We ran PET-OMat-S (machine-learned potential) on a neutral Pt monovacancy (V<sub>Pt</sub>) (4-fold site) in GaPt<sub>2</sub>SrGe in P4/nmm (pure-element reservoirs, 30-atom supercell) and found that its defect formation energy is 1.28 eV.

When a neutral In vacancy (site 3 of 6) in In6Ga2N5As3 in P3m1 (48-atom cell, from the pure elements) is calculated with HSE06 hybrid DFT (remark: doubtful: it includes the strain energy of another functional's geometry), the defect formation energy is 5.67 eV.

We ran MS0 on a neutral O vacancy (2-fold site) in K3NaMo2O8 in P-3m1 (42-atom cell, from the pure elements) (remark: doubtful: it includes the strain energy of another functional's geometry) and found that its defect formation energy is 4.88 eV.

When a neutral Ag-on-V antisite in AgCu3V4O12 in Im-3 (40-atom cell, from the pure elements) is calculated with r2SCAN+D3(BJ) (remark: doubtful: it includes the strain energy of another functional's geometry), the defect formation energy is 8.07 eV.

We ran HSE06 hybrid DFT on a neutral La monovacancy (V<sub>La</sub>) (8-fold site) in Ga<sub>2</sub>AgLa<sub>8</sub> in P-1 (pure-element reservoirs, 33-atom supercell) (remark: doubtful: it includes the strain energy of another functional's geometry) and found that its defect formation energy is 0.31 eV.

We ran optB86b-vdW on a neutral Ge-on-Sn antisite (Ge<sub>Sn</sub>) (2-fold site) in Sn<sub>2</sub>Ge<sub>2</sub>STe<sub>3</sub> in Pm (pure-element reservoirs, 32-atom supercell) (remark: doubtful: it includes the strain energy of another functional's geometry) and found that its defect formation energy is 0.55 eV.

We ran optB86b-vdW on a neutral Nb monovacancy (V<sub>Nb</sub>) (next to 8 Nb) in MoNb<sub>3</sub> in Fm-3m (Mo-rich environment, 32 atoms per supercell) (remark: doubtful: it includes the strain energy of another functional's geometry) and found that its defect formation energy is 2.53 eV.

When a neutral Sc monovacancy (V<sub>Sc</sub>) (site 2 of 2) in Pd<sub>12</sub>Sc<sub>3</sub>Mg in P4/mmm (pure-element reservoirs, 32-atom supercell) is calculated with r2SCAN meta-GGA, the defect formation energy is 4.96 eV.